According to WC, SnPbSSe [Cm] (remark: doubtful: it includes the strain energy of another functional's geometry) has an energy of mixing from Pb2SSe and Sn2SSe in the C2/m structure of 9.077 meV/atom.